Compound; System; Method; Largest O–Re–O bond angle [°]
gaseous ReO3Cl⁻; doublet, anion of: chlorotrioxorhenium; ωB97X-D3(BJ); 116